First-principles data

Calculations on WMoGe2Si2 (P4mm) with PET-MAD-S 1.6 (machine-learned potential) (remark: without LO-TO splitting) yield a top optical phonon of 376 cm-1.
With vdW-DF-cx, we obtain for Pb₂PH (#156) (remark: without LO-TO splitting) a top optical phonon of 466 cm-1.
Calculations on Li₂PdAu (#225) with PBE (remark: without LO-TO splitting) yield a top optical phonon of 411 cm-1.
Calculations on CaB2SnO6 (R-3) (at 12 GPa) with PBEsol (remark: without LO-TO splitting) yield a top optical phonon of 1279 cm-1.